DFT results

r2SCAN gives the Sn2Ga2In3 (1 0 0) surface (C2/m) (5.1 Å thick layer) a work function of 4.2 eV.

r2SCAN predicts that Sn2Zn2Ag4S2Te5I (P1) (widely separated impurity pair) has a lattice constant a of 8.765 Å, a lattice constant b of 11.60 Å, a lattice constant c of 11.39 Å and a shortest distance between the two I atoms of 5.441 Å.

v2-sregTM predicts that Cu substituting for Cr in Cr2B (I4/mcm) (1 in 16) has a density of states within about 0.4 eV of the Fermi level of 0.763 states/eV per atom.

HSE06 predicts that K3Cs3Te2SSe3 (R3) has a formation energy of -1.0 eV/atom.

PBEsol predicts that a film, in (11-20) orientation, of Sn2AgPd (film thickness ~10 Å) has a work function of 4.5 eV.

r²SCAN+D3(BJ)-ATM gives the (10-10) surface of Mg4Pd2Ag3 (P-3m1) (15.6 Å film) a surface energy of 1.4 J/m2.

SOGGA predicts that a Ti substitutional on In (TiIn) in indium(III) arsenide (1/16 substitution) (remark: doubtful: it includes the strain energy of another functional's geometry) has a substitution energy of 0.4 eV.

PBEsol gives SnTiSc2N (P4/mmm) an elastic constant C33 of 279.4 GPa, an elastic constant C44 of 77.22 GPa and a Poisson's ratio (Hill average) of 0.258.

PBEsol predicts that the Au2Ba (1 1 0) surface (I41/amd) (9.4 Å thick layer) (remark: doubtful) has a density of states within about 0.2 eV of the Fermi level of 0.364 states/eV per atom.

r2SCAN predicts that the MnNb4Ta3 (1 1 0) surface (P4/mmm) (6.8 Å thick layer) (remark: doubtful: the cells may be in different spin or electronic states, so their differences needn't come from the stated change) has a magnetic moment of 0.2 μB/atom.

HSE06 gives a Fe substitutional on Cu (FeCu) (site 1 of 2) in enargite-type Cu3SbS4 (1/12 substitution) a density of states within about 0.4 eV of the Fermi level of 0.241 states/eV per atom, a spin polarisation near the Fermi level of 23.82 %, a net spin moment of the cell of 3.136 μB and a largest spin moment on one atom of 3.503 μB.

PBEsol predicts that La3AuS6 (P-1) (remark: without LO-TO splitting) has a highest zone-center phonon of 342 cm-1.